Compound  Functional  Result
Nb3Te(111) (Pm-3n) on a MgPSe3(0001) (R-3) substrate  r²SCAN+rVV10  minimum distance across the interface d_min 2.53 Å; interface dipole (ID) -1.17 eV
Cmcm Hf3AlN(021) on I41/amd BaCu2O2(101)  r²SCAN+rVV10  minimum distance across the interface d_min 1.89 Å; interface dipole (ID) 2.40 eV
P4/nmm NdOCl(001) on Fd-3m Si(100), fit 4  r²SCAN+rVV10  minimum distance across the interface d_min 2.50 Å; interface dipole (ID) -0.301 eV
Bi3Se4(0001) (R-3m) on a BeO(10-10) (P63mc) substrate  r²SCAN+rVV10  minimum distance across the interface d_min 2.89 Å; interface dipole (ID) -0.251 eV
C(0001) (P63/mmc) on a Ca2SnO4(010) (Pbam) substrate  r²SCAN+rVV10  minimum distance across the interface d_min 3.04 Å; interface dipole (ID) 0.100 eV
PtAs2(100) (Pa-3) on a Ba3P4(100) (Fdd2) substrate, lattice match 2  r²SCAN+rVV10  minimum distance across the interface d_min 2.38 Å
Fm-3m LiI(110) on P3121 GeO2(10-11)  r²SCAN+rVV10  minimum distance across the interface d_min 1.82 Å
Pt3Ge2(001) (Pnma) on a GeSb2Te4(0001) (R-3m) substrate  r²SCAN+rVV10  minimum distance across the interface d_min 2.73 Å; interface dipole (ID) 0.460 eV
Fm-3m Cu(110) on F-43m AlAs(110), fit 2  r²SCAN+rVV10  minimum distance across the interface d_min 2.28 Å; interface dipole (ID) -0.272 eV
RbTbSe2(10-14) (R-3m) on a Cu2O(110) (Pn-3m) substrate  r²SCAN+rVV10  minimum distance across the interface d_min 2.23 Å
Mg(10-11) (P63/mmc) on a GeAsSe(001) (Pnna) substrate, lattice match 2  r²SCAN+rVV10  minimum distance across the interface d_min 2.53 Å; interface dipole (ID) -1.00 eV
Sb(01-15) (R-3m) on a CaAl4O7(11-1) (C2/c) substrate  r²SCAN+rVV10  minimum distance across the interface d_min 2.57 Å; interface dipole (ID) -1.67 eV
Pm-3m HoMg(110) on C2/c Ba2ZnO3(001)  r²SCAN+rVV10  minimum distance across the interface d_min 2.12 Å; interface dipole (ID) 2.77 eV
P213 RhSi(100) on C2/c Bi2Se3O10(110)  r²SCAN+rVV10  minimum distance across the interface d_min 1.74 Å; interface dipole (ID) 0.284 eV
P-3m1 Ag2F(10-10) on I-4 ZnIn2Se4(100)  r²SCAN+rVV10  minimum distance across the interface d_min 1.90 Å; interface dipole (ID) -0.578 eV
CoSi2(111) (Fm-3m) on a Bi2Te2Se(0001) (R-3m) substrate  r²SCAN+rVV10  minimum distance across the interface d_min 2.71 Å; interface dipole (ID) 0.820 eV
Au(111) (Fm-3m) on an Ag2ZnSiS4(010) (Pc) substrate  r²SCAN+rVV10  minimum distance across the interface d_min 2.52 Å; interface dipole (ID) -0.0176 eV
Sr3SnO(110) (Pm-3m) on a K2SO4(010) (Pnma) substrate  r²SCAN+rVV10  minimum distance across the interface d_min 2.68 Å; interface dipole (ID) 0.537 eV
V2AlC(0001) (P63/mmc) on a Cu2CdSiTe4(001) (I-42m) substrate  r²SCAN+rVV10  minimum distance across the interface d_min 2.53 Å; interface dipole (ID) 0.252 eV
Ni2Si(001) (Pnma) on a Ca4Bi2O(001) (I4/mmm) substrate, lattice match 2  r²SCAN+rVV10  minimum distance across the interface d_min 2.59 Å; interface dipole (ID) 1.01 eV
P-3m1 Co2AlSi2(0001) on Cmcm Ta3N5(001)  r²SCAN+rVV10  minimum distance across the interface d_min 1.78 Å; interface dipole (ID) 1.79 eV
Ca(110) (Fm-3m) on a Si2CN4(100) (Aea2) substrate  r²SCAN+rVV10  minimum distance across the interface d_min 2.30 Å; interface dipole (ID) -0.607 eV
NiAl(110) (Pm-3m) on a Li2Te(110) (Fm-3m) substrate, lattice match 3  r²SCAN+rVV10  minimum distance across the interface d_min 2.55 Å; interface dipole (ID) 1.41 eV
Cmcm TiSi2(021) on Fm-3m MgO(100)  r²SCAN+rVV10  minimum distance across the interface d_min 1.82 Å; interface dipole (ID) 2.07 eV